DFT results

Formula, Space group, Theory, Configurational energy relative to the ordered P3m1 structure containing 33% unlike pairs [meV per atom]
MgZn2O3, P63mc, SevenNet-l3i5 (machine-learned potential), 0.004